Simulation summary

Compound, Symmetry, Case, Theory, Calculated band gap [eV], observed
Heusler VFe2Al, -, "under biaxial strain of +2% in the (110) plane, other dimensions fixed", WC, 0.00, -
LiPb2ReO6, Fm-3m, -, HSE06@PBE, 2.46, -
Ta2Al3C4, P6_3/mmc, -, LAK, 0.00, -
SiGe, P-3m1, -, PBEsol, 0.37, "Si0.5Ge0.5 (alloy, amorphous): optical gap 1.43 eV (film, hydrogenated a-Si,Ge:H, about 50 at.% Ge, magnetron sputtered, Tauc plot)"
Cd3ZnBr8, -, 2D sheet, HSE06@PBE, 4.69, -
MoSeTe, -, "sheet, +1.5% biaxial strain in its plane", HSE06, 1.64, -
rock-salt SrO, Fm-3m, -, HSE06@PBE, 5.02, band gap 6.0 eV
Ge2ZrTiO6, Fm-3m, -, rSCAN, 2.00, -